* KC3O4N3 (space group C2/m), F on O's site, site 8j at 0.19 0.25 0.69: r2SCAN with HSE06 band edges (remark: further charges may be stable) unpaired electron count at charge +1 0.00, unpaired electron count at charge 0 1, unpaired electron count at charge -1 0.00
* sodium ditellurite (Na2Te2O5) (space group C2/c, #15), point defect Pr_Na, site 8f at 0.17 0.01 0.71: HSE06 hybrid DFT (remark: further charges may be stable; 4f levels left out) (0/2+) charge transition level above the VBM 2.65 eV, (0/2+) charge transition level below the CBM 1.44 eV
* C6H12Cl2GeSe2 (space group Cmc21), (110) surface, ending in H over Ge: r2SCAN+rVV10 γ_surf 0.17 J/m^2
* Ge4Se3S (space group P-1, #2), point defect Ga_Ge, site 2i at 0.24 0.87 0.38, in the growth that favours it most: r2SCAN+rVV10 with HSE06 band edges formation energy (EF = Eg/2) 0.90 eV
* (110) Rb2WBr6 surface (space group C2/m, #12), outermost layer RbBr3, subsurface W: r2SCAN+U+rVV10 half the trace of the surface stress tensor (tensile positive) 0.1 N/m
* Na14Cd2O9 (space group P-3, #147), point defect Tb_Na, site 6g at 0.04 0.36 0.09, in the growth that favours it most: r2SCAN with HSE06 band edges (remark: further charges may be stable) formation energy at the VBM for charge state +2 -2.16 eV
* AgZn2GaO4 (space group I-42m, #121), point defect Ni_Zn: r2SCAN with HSE06 band edges (remark: further charges may be stable) unpaired electron count at charge +1 3, unpaired electron count at charge 0 2
* Ca5Ga2As6 (space group Pbam, #55), point defect V_Ca, site 4g at 0.17 0.51 0, in the growth that favours it most: r2SCAN with HSE06 band edges (remark: further charges may be stable) formation energy (EF = Eg/2) 1.12 eV
* (010) yellow thallium(I) iodide surface, outermost layer Tl, subsurface I, from the bulk band edges: r2SCAN+rVV10 IP 5.29 eV [measured: TlI (Cmcm): ionisation energy = 5.6 eV (p-type)]
* wurtzite aluminum nitride, (Sc_Al–Ga_Al) defect complex: HSE06 hybrid DFT binding energy of the complex (energy released on pairing) for Fermi level at the valence band maximum -0.01 eV, binding energy of the complex (energy released on pairing) for Fermi level in the middle of the gap -0.01 eV, binding energy of the complex (energy released on pairing) for Fermi level at the conduction band minimum -0.01 eV, binding energy of the complex (energy released on pairing) for neutral defects -0.01 eV
* corundum (aluminum oxide), (Zr_Al–Ti_Al) defect complex: HSE06 hybrid DFT binding energy of the complex (energy released on pairing) for Fermi level at the valence band maximum -0.35 eV, binding energy of the complex (energy released on pairing) for Fermi level in the middle of the gap 0.11 eV, binding energy of the complex (energy released on pairing) for Fermi level at the conduction band minimum 0.69 eV, binding energy of the complex (energy released on pairing) for neutral defects 1.22 eV
* (012) K2(OH)Br surface (space group P2_1/m, #11), outermost layer KHBr, subsurface O, from the bulk band edges: HSE06 hybrid DFT IP 6.12 eV